Simulation summary

TiSn3S6Se2 in #5; AM05; calculated ε(lowest unoccupied) − ε(highest occupied) 0.197 eV
Sr3SSe2 in Immm; GW (G₀W₀@r²SCAN); calculated E_gap 3.67 eV
Lu4Hf3O12 in #2, (110)-oriented surface, 7.8 Å film; SevenNet-l3i5 (machine-learned potential); surface formation energy 1.18 J/m2
CsAsH in C2/m, (010) surface, 5.6 Å film; LDA; ionization energy 1.77 eV
ZrRhAs in P31m, neutral H interstitial, 27-atom cell, from the pure elements; r2SCAN; formation energy E_f 0.61 eV
Ag8SbAsP in #5; HSEsol+SOC (remark: doubtful: it includes the strain energy of another functional's geometry); mixing energy relative to Ag8SbP2 and Ag8SbAs2 in the C2/m structure 2.760 meV/atom
Ti4C3O in #166, neutral Ti vacancy defect (next to 3 C and 3 O), 32-atom cell; PBEsol; DOS near E_F (about ±0.4 eV) 0.216 states/eV per atom
PbCd2SeTe2 in Cm, (010) surface, 6.8 Å film; HSE06; electron affinity (EA) 3.51 eV
In4AlP2Sb3 in Cm; SevenNet-l3i5 (machine-learned potential); formation energy per atom -0.19 eV atom⁻¹
ordered HgS0.5Te0.5 in #122, Br atom occupying a S lattice site, 1 in 8; PBEsol; calculated ε(lowest unoccupied) − ε(highest occupied) 0.000 eV
TiSe2 in Pca21; r2SCAN; formation energy per atom -1.07 eV atom⁻¹
YInGa2Al2N6 in C2; PBEsol; speed of sound (longitudinal, polycrystalline) 6.876 km s⁻¹; polycrystalline transverse sound velocity 3.461 km s⁻¹; elastic-constant Debye temperature T_D 496.4 K
BaPdBiSb in P21/m; HISS; DOS near E_F (about ±0.4 eV) 0.315 states/eV per atom
BaSrCoVO6 in #216; HSE06 (remark: doubtful: it includes the strain energy of another functional's geometry); formation energy per atom -2.39 eV atom⁻¹
InSiS3 in #162, sheet, 3 layers; rev-vdW-DF2; cleavage energy 0.29 J/m2
Ta3TiV2C6 in #156, Ge atom occupying a C lattice site (site 2 of 6), 1 in 24; optB86b-vdW (remark: doubtful: it includes the strain energy of another functional's geometry); energy of substitution 3.97 eV